LAK on r2SCAN geometries run on low-density amorphous InGaZnO4 (5.24 g/cm³), H atom (neighbours Zn at 1.62 Å (which has 4 O), In at 2.23 Å (4 O); nearest O at 2.76 and 2.97 Å) at an O vacancy holding one H (charge 0; as H on metal; the missing O was bonded to 1 In, 1 Ga and 1 Zn; nearest metals Zn at 1.9 Å, In at 2.3 Å, Ga at 3.2 Å, In at 3.7 Å and In at 3.8 Å) (remark: not checked against measurements; a learned potential made the glass; it may ionize in a larger cell; this form is never the stable one in HSE06) finished: isotropic ¹H hyperfine coupling = 28 MHz, principal ¹H hyperfine value (smallest in size) = 27.5 MHz, principal ¹H hyperfine value (middle in size) = 27.6 MHz, principal ¹H hyperfine value (largest in size) = 29.0 MHz